First-principles data

Crystal & Space group & System & Method & Remark & Substitution energy [eV] \\
\hline
trigonal Mo2Se2Te4V & P3m1 & Sb_{Se} center (site 1 of 2), 1/8 substitution & PET-OMat-S (machine-learned potential) & doubtful: it includes the strain energy of another functional's geometry & 1.59 \\